{"compound": "NbNiGe", "space_group": "F4̄3m, #216", "method": "DFT-r2SCAN", "remark": "doubtful: two programs disagree under PBEsol", "e-ph coupling constant": 1.335}